First-principles data

Formula, Symmetry, Case, Method, Remark, Result
trigonal ZrW₂O₈, P-3m1, mobile holes (h⁺), HSE06 with spin–orbit coupling, -, Seebeck coefficient α for a doping density of 1e+18/cm³ at room temperature 787 μV K⁻¹; Seebeck coefficient α for a doping density of 1e+19/cm³ at room temperature 589 μV K⁻¹; Seebeck coefficient α for a doping density of 1e+20/cm³ at room temperature 391 μV K⁻¹; Seebeck coefficient α for a doping density of 1e+21/cm³ at room temperature 196 μV K⁻¹
monoclinic BeAs₂, P2₁/c, at 300 kelvin, DFT-r2SCAN, -, 50% quantile of the κ_L-weighted phonon frequency distribution for a 100 nm grain size 88 1/cm; 90% quantile of the κ_L-weighted phonon frequency distribution for a 100 nm grain size 180 1/cm
monoclinic Rb₃GdI₄Br₂, C2, -, r2SCAN+rVV10, without LO-TO splitting, highest-frequency Γ mode without LO–TO splitting 149 1/cm
monoclinic Ba₅SrTe₆, C2/m, mobile holes (h⁺), r2SCAN with spin–orbit coupling, -, peak τ-scaled power factor σS²/τ at room temperature 6.4 ×10¹⁰ W/(m K² s); peak τ-scaled power factor σS²/τ at 600 K 20 ×10¹⁰ W/(m K² s); peak τ-scaled power factor σS²/τ at 900 K 35 ×10¹⁰ W/(m K² s)
arsenopyrite-type RuSbTe, P2₁/c, electrons as charge carriers, HSE06 with spin–orbit coupling, -, Seebeck coefficient α for a doping density of 1e+18/cm³ at room temperature -674 μV K⁻¹; Seebeck coefficient α for a doping density of 1e+19/cm³ at room temperature -476 μV K⁻¹; Seebeck coefficient α for a doping density of 1e+20/cm³ at room temperature -283 μV K⁻¹; Seebeck coefficient α for a doping density of 1e+21/cm³ at room temperature -117 μV K⁻¹
tetragonal Sc₂MgGa₂, P4/mbm, Mg 2p3/2 core level, DFT-HSE06, -, electron binding energy with the Fermi level taken as zero 49.06 eV
orthorhombic CoFeTa₄O₁₂, Cmmm, at 300 kelvin, r2SCAN+U, -, third-order anharmonic force in classically sampled thermal configurations as a percent of the harmonic force 14; four-phonon scattering as a percentage of all scattering of heat-carrying phonons 12; coherence contribution to lattice thermal conductivity in percent 10
orthorhombic SrMn₆O₁₁, Cmc2₁, at 300 kelvin, r2SCAN+U, -, a-axis κ_ph within one 100 nm crystallite 3.9 W/(m·K); lattice thermal conductivity along the b axis within a single 100 nm grain 2.5 W/(m·K); phonon thermal conductivity in the c direction inside one 100 nm grain 2.6 W/(m·K)
monoclinic LiFeGe₂O₆, C2/c, at 600 kelvin, r2SCAN+U, -, frequency at which the normalised accumulated lattice thermal conductivity reaches 50% 67 1/cm; frequency at which the normalised accumulated lattice thermal conductivity reaches 90% 177 1/cm
tetragonal ordered Hf₀.₅Zr₀.₅O₂, P-4m2, -, DFT-r2SCAN, -, average linear TEC at T = 1000 K 12.4 ppm/°C
trigonal Bi₄MgTe₇, P-3m1, -, r2SCAN+rVV10, -, E_hull 4 meV atom⁻¹; cohesive energy (E_coh) 2.85 eV per atom; D_calc 7.22 g/cm3; DFT+SOC formation energy -0.323 eV per atom
CrN2, P-6m2, at 600 K, DFT-r2SCAN, -, a-axis κ_ph within one 100 nm crystallite 44 W/(m·K); lattice thermal conductivity along the b axis within a single 100 nm grain 44 W/(m·K); phonon thermal conductivity in the c direction inside one 100 nm grain 55 W/(m·K)
monoclinic Cu₂AlSe₂S, Cc, at 300 kelvin, DFT-r2SCAN, -, frequency at which the normalised accumulated lattice thermal conductivity reaches 50% 34 1/cm; frequency at which the normalised accumulated lattice thermal conductivity reaches 90% 61 1/cm
orthorhombic KY₂CuS₄, Cmcm, at 600 kelvin, DFT-r2SCAN, -, frequency at which the normalised accumulated lattice thermal conductivity reaches 50% 49 1/cm; frequency at which the normalised accumulated lattice thermal conductivity reaches 90% 119 1/cm
orthorhombic ordered Cd₀.₇₅Zn₀.₂₅O, Pmn2₁, electrons as charge carriers, HSE06 with spin–orbit coupling, -, Seebeck coefficient α for a doping density of 1e+18/cm³ at room temperature -275 μV K⁻¹; Seebeck coefficient α for a doping density of 1e+19/cm³ at room temperature -109 μV K⁻¹; Seebeck coefficient α for a doping density of 1e+20/cm³ at room temperature -30 μV K⁻¹
orthorhombic Zn(NH₃)CO₃, Pna2₁, -, r2SCAN and r2SCAN+rVV10, -, refractive index for light polarized along the a axis 1.600; refractive index n_b (E ∥ b) 1.582; refractive index for light polarized along the c axis 1.513
rhombohedral ordered Ba₀.₅Ca₀.₅S, R-3m, at 300 kelvin, r2SCAN+rVV10, -, median free path of the heat carriers 28 nm; median heat-carrier speed 2.4 km s⁻¹; median phonon lifetime (heat-carrying modes) 12 ps
CaZnSiO4·H2O, Cc, -, DFT-r2SCAN, -, maximum polar LO phonon wavenumber 3328 1/cm
orthorhombic GaNbO₄, Pnc2, at 600 kelvin, DFT-r2SCAN, -, median free path of the heat carriers 6.7 nm; median heat-carrier speed 3.3 km s⁻¹; median phonon lifetime (heat-carrying modes) 1.8 ps
CaC₂-III, C2/m, mobile holes (h⁺), r2SCAN with spin–orbit coupling, -, peak τ-scaled power factor σS²/τ at room temperature 18 ×10¹⁰ W/(m K² s); peak τ-scaled power factor σS²/τ at 600 K 29 ×10¹⁰ W/(m K² s); peak τ-scaled power factor σS²/τ at 900 K 33 ×10¹⁰ W/(m K² s)
tetragonal SrSnN₂, I-42d, -, DFT-r2SCAN, -, Fröhlich α (electrons) 0.859; polaron binding energy E_pol (electron) 47 meV; m*_pol (electron) 0.30 m0; Fröhlich α (holes) 1.77; binding energy E_pol of a hole polaron 100 meV; polaron effective mass m_p* (holes) 1.6 m0
monoclinic Ag₂HgSiTe₃Se, Cm, -, r2SCAN+rVV10, without LO-TO splitting, highest-frequency Γ mode without LO–TO splitting 411 1/cm
orthorhombic BaSnS₃, Pnma, -, r2SCAN+rVV10, -, u_rms(S) along a at 298 K 0.097 Å; u_rms(S) along b at 298 K 0.093 Å; u_rms of S along c at 298 K 0.093 Å
rhombohedral Zr₃Al₄C₆, R-3m, at 300 kelvin, DFT-r2SCAN, -, frequency at which the normalised accumulated lattice thermal conductivity reaches 50% 148 1/cm; frequency at which the normalised accumulated lattice thermal conductivity reaches 90% 323 1/cm
trigonal ordered WTe₀.₅Se₁.₅, P3m1, -, r2SCAN and r2SCAN+rVV10, signs depend on the cell's orientation, ionic Pockels coefficient r33 -0.26 pm/V; ionic Pockels coefficient r51 -0.04 pm/V; ionic Pockels coefficient r22 -0.01 pm/V; ionic Pockels coefficient r13 -0.05 pm/V
Al2Si2O7, C2/c, at 600 K, DFT-r2SCAN, -, median free path of the heat carriers 48 nm; median heat-carrier speed 4.7 km s⁻¹; median phonon lifetime (heat-carrying modes) 9.0 ps
monoclinic K₂BiScTe₄, P2/m, -, r2SCAN+rVV10, -, "single-axis rms displacement u_rms (K, 0 K) 0.065 Å; single-axis rms displacement u_rms (Bi, 0 K) 0.038 Å; single-axis rms displacement u_rms (Sc, 0 K) 0.052 Å; single-axis rms displacement u_rms (Te, 0 K) 0.041 Å"
rhombohedral TlBiS₂, R-3m, electrons as charge carriers, r2SCAN with spin–orbit coupling, "The undoped crystal's own electrons and holes change the coefficient by 10 μV/K or more up to 10¹⁹ per cm³ at 600 K and up to 10¹⁹ at 900 K, and the second set's often at heavier doping and lower temperature too. Those values hang on the gap, and on giving electrons and holes the same relaxation time. r2SCAN usually makes a gap too narrow. HSE06 gives these bands a gap of 0.27 eV", peak relaxation-time-normalized power factor at room temperature with S at least 100 μV K⁻¹ in absolute value 1.9 ×10¹⁰ W/(m K² s); peak relaxation-time-normalized power factor at 600 K with S at least 100 μV K⁻¹ in absolute value 18 ×10¹⁰ W/(m K² s); peak relaxation-time-normalized power factor at 900 K with S at least 100 μV K⁻¹ in absolute value 41 ×10¹⁰ W/(m K² s)
tetragonal SrGa₂S₄, I422, at 600 kelvin, DFT-r2SCAN, -, "median phonon group velocity (heat-carrying modes, minimum-κ direction) 1.6 km s⁻¹; median lifetime of the phonons responsible for heat conduction along the hardest heat-flow direction 4.5 ps"
triclinic Na₂Co(SeO₄)₂·2H₂O, P-1, -, r2SCAN+U, -, E_hull 0.0 meV atom⁻¹; D_calc 3.46 g/cm3
monoclinic Bi₂ScAlO₆, P2₁/c, -, DFT-HSE06, -, clamped-ion dielectric permittivity ε(∞) 5.78; optical refractive index 2.40; birefringence 0.056; reflectivity below the band gap 0.170; electronic part of the polarisability (α_el) 17.5 Å³ per formula unit
orthorhombic Sr₃P₄, Fdd2, -, r2SCAN+rVV10, -, u_rms(Sr) along a at 298 K 0.097 Å; u_rms(Sr) along b at 298 K 0.101 Å; u_rms of Sr along c at 298 K 0.096 Å; u_rms(P) along a at 298 K 0.096 Å; u_rms(P) along b at 298 K 0.096 Å; u_rms of P along c at 298 K 0.093 Å